Simulation summary

r2SCAN+rVV10 gives zinc silicon nitride (ZnSiN2) [P-6m2] a N(E) within ~0.2 eV of E_F of 0.260 states/eV per atom and an average v_F of 5.216 10⁵ m/s. PBE+D3(BJ) predicts that ReMoS2Te2 [P3m1] (under biaxial strain of -0.8% in the (0001) plane) has a N(E) within ~0.2 eV of E_F of 0.414 states/eV per atom, an E(ε) − E(0) of 1.584 meV/atom and an average in-plane normal stress (+ tensile, − compressive) of -1.488 GPa.